crystal & symmetry & case & method & remark & result \\
\hline
diamond cubic silicon & Fd$\bar{3}$m, #227 & substitutional Bi impurity adjacent to interstitial N, net spin moment: 1 μB for charge +1, 0 μB for charge 0 & r²SCAN & such energies were too low in their lab check & classical (Franck-Condon) emission energy for radiative electron capture at charge +1 0.31 eV; vertical valence-band-to-defect transition energy, initial charge +1 0.47 eV \\
rhodium silicide & Pnma, #62 & Ar hopping between interstitial positions, in its equilibrium configuration Ar kicks out a host Si atom and occupies its site & PBEsol on rescaled r²SCAN geometries & not checked against measurements; the small cell strains the interstitial, raising its energy; the small cell strains the saddle, raising its energy; a lower path may have been missed & [010] migration barrier ΔE$_{mig}$ without zero-point vibrational energy (ZPVE) 1.58 eV; energy barrier for [010] diffusion with zero-point vibrational energy from r2SCAN 1.57 eV \\
amorphous InGaZnO_x (In/Ga/Zn molar ratio 1/4/1) & - & O atom (neighbours Ga at 1.85 Å (which has 4 O), Ga at 1.86 Å (4 O), Ga at 1.97 Å (5 O)), defect-free, melt-quenched sample 2, broadened by 1 eV, energy scale aligned to the experimental peak of ZnO & r²SCAN with a full core hole & not checked against measurements; a learned potential made the glass & cross section at the 1st of 3 maxima in the O K-edge NEXAFS spectrum 1.15 Mb; absolute height of the 2nd of 3 peaks in the oxygen K-edge absorption spectrum 0.80 Mb; O K-edge XAS peak height (absolute cross section, 3rd of 3 peaks) 0.71 Mb \\
titanium diffusion along the (10$\bar{1}$2)[1$\bar{2}$10] symmetric tilt grain boundary in hexagonal close-packed ruthenium & - & - & GGA-PBEsol & the same calculation in r2SCAN missed its lab check; may depend on the cell's width & change in diffusion activation energy from bulk to boundary (direction of lowest activation energy) -1.48 eV; activation energy in the easiest direction minus the bulk value, plus the segregation energy -1.89 eV \\
amorphous In-Ga-Zn oxide (In:Ga:Zn = 4:1:1) & - & O atom (bonded to 3 In and 1 Ga; 2.87 Å from the defect) at an O vacancy with one H 4.1 Å away (charge -1; as H on metal; the missing O was bonded to 3 In and 1 Ga; the metals nearest to the vacant site are In at 1.6 Å, In at 1.7 Å, In at 2.5 Å, In at 3.3 Å and In at 3.4 Å) & HSE06 on r²SCAN geometries & such values missed their lab check; a learned potential made the glass; it may ionize in a larger cell; metals trap two of the electrons, and in HSE06 such forms are almost never as stable as charge +1 & oxygen-17 quadrupolar coupling C_Q -1.93 MHz \\
gas-phase reaction La(OAc)3 → La(OAc)2 + OAc & - & - & a collision-limit estimate on ωB97M(2)//PBE0-D3(BJ) & not checked against measurements & log10 of an upper bound on the high-pressure rate constant in s⁻¹ at 200 °C -44.8; log10 of an upper bound on the high-pressure rate constant in s⁻¹ at 300 °C -33.5; log10 of an upper bound on the high-pressure rate constant in s⁻¹ at 400 °C -25.6 \\
CH3CH2OH adsorbed on Ir(111) precovered with 1.9 (MeCp) per nm² & - & 1.61 nm² cell & optB88-vdW//rev-vdW-DF2 & the same calculation in rev-vdW-DF2 missed its lab check on clean surfaces & E$_{ad}$ (negative = bound) -0.73 eV \\
amorphous In-Ga-Zn oxide (In:Ga:Zn = 3:1:1) & - & O atom (neighbours In at 2.01 Å (which has 4 O), In at 2.14 Å (5 O), In at 2.24 Å (6 O); 2.52 Å from the defect) at an O vacancy (charge 0; the missing O was bonded to 2 In and 1 Ga; nearest metals In at 1.6 Å, Ga at 1.7 Å, In at 2.2 Å, In at 3.1 Å and Zn at 3.5 Å), 1 eV broadening, energy scale calibrated to ZnO's measured peak & LAK with a full core hole on r²SCAN geometries & not checked against measurements; a learned potential made the glass & cross section at the 1st of 3 maxima in the O K-edge NEXAFS spectrum 1.03 Mb; absolute height of the 2nd of 3 peaks in the oxygen K-edge absorption spectrum 0.45 Mb; O K-edge XAS peak height (absolute cross section, 3rd of 3 peaks) 0.52 Mb \\
pristine Mo(110) slab & - & band of the rock of CH3 bonded to three Mo (mixed with the torsion of CH3 bonded to three Mo; the lower in wavenumber of 2 such; one mode per cell) at the reacting site after the step AlMe3 → AlMe2* + Me*, in-plane cell area of 1.1 nm² & r²SCAN+rVV10 & such values missed their lab check in r2SCAN+rVV10; the product may have lower forms & harmonic vibrational wavenumber ν̃ 469 1/cm; harmonic vibrational frequency upon H-to-D isotopic substitution 336 1/cm \\
SiH$_2$I$_2$* → SiH$_2$I* + I* on Si-terminated Mo$_3$Si(110) with 8.9 Si/nm² preadsorbed & - & in-plane cell area 1.35 nm² & optB88-vdW//rev-vdW-DF2 & not checked against measurements & reaction energy for separately adsorbed reactants and products -0.93 eV \\
rutile SnO2 & P42/mnm & In on Sn's site next to In on Sn's site, charge +1, spin 3/2, about C1 symmetry, nucleus: Sn with 6 O at 2.01 to 2.16 Å, 5.17 Å from the atom with the most spin & r²SCAN on HSE06 geometries & a lower, rearranged state exists; a state with opposed spins is lower; the ground state is unsure & net spin within the atom's Voronoi cell -0.007 electrons \\
reaction TaCp(CO)3* → TaCp(CO)2* + CO* on N-terminated ε-TaN(10-11) & - & - & optB88-vdW//rev-vdW-DF2 & this method puts whole depositions too far uphill; a pose with a barely broken bond is lower & reaction energy for separately adsorbed reactants and products -0.37 eV \\
monoclinic gallium(III) oxide & - & S on the O site adjacent to a Ga vacancy defect, CN(Ga site) = 4 O at 1.84 Å on average, CN(O site) = 3 Ga at 1.87 Å on average, total moment 1 μ_B in the 0 charge state and 0 μ_B in the -1 charge state & HISS & the same atoms are lower as another defect; this method missed its lab check & acceptor ionization energy (0/−) 3.55 eV; E$_{CBM}$ - E(0/−) 1.84 eV \\
cobalt & P6$_3$/mmc, #194 & interstitial F, ferromagnetic host, a further low-energy position, fluorine adjacent to 4 cobalt atoms, 1.49 Å from the closest cobalt site of the undistorted lattice & RPBE & - & closest F-Co contact 1.91 Å \\
cristobalite-like GeSe2 & I-42d & interstitial Fe & HSE & a lower state may be missing; this method missed its lab check on levels & ZPL of the conduction-band-to-defect transition (initial charge state +2) 1.39 eV; lattice relaxation energy for electron capture by the +2 charge state 0.17 eV; mean phonon energy of the q → q − 1 electron-capture transition with q = +2 24 meV; lower bound on the Huang–Rhys factor S for electron capture in charge state +2 7.0; classical barrier for nonradiative electron capture in the +2 charge state 2.23 eV; peak emission energy E$_{em}$ for electron capture at charge +2 (if radiative) 1.22 eV \\
TiAlN2 & I41/amd & B migration by the interstitial mechanism, on the way B takes a site of N and pushes that atom out, at the highest saddle for diffusion in three dimensions, B next to 2 N and 1 Al & r²SCAN & - & closest B-N contact 1.47 Å; closest B-Al contact 1.85 Å; shortest distance from B to any N site of the undistorted host lattice 1.19 Å; B jump distance 1.10 Å \\